First-principles data

At the r2SCAN+U level, AgVTeO6 (P-31c) shows a magnetic moment per atom of 0.0 μB/atom.